r2SCAN run on tungsten (Im3̄m), ordered Re-for-W substitution (1 per 16 W sites), uncharged W₁₅Re ordered cell, symmetry Pm-3m, pulled along [100] under uniaxial stress finished: distance between the W-W neighbours that the load stretches most (at 12.5% tensile strain) = 3.556 Å, distance between the W-W neighbours that the load stretches most (at 13.6% tensile strain) = 3.594 Å, distance between the W-W neighbours that the load stretches most (at 15% tensile strain) = 3.651 Å, distance between the W-W neighbours that the load stretches most (at 17.5% tensile strain) = 3.748 Å
PBEsol run on Mn_2 cluster on the clean ZrN(100) surface, minimum-energy configuration found, non-reacted with the surface (remark: the same calculation in r2SCAN+rVV10 missed its lab check) finished: binding energy per atom against isolated adatoms (positive if bound) = 0.51 eV, energy to detach one atom as an isolated adatom = 1.01 eV, binding energy per atom against free atoms (positive if bound) = 2.81 eV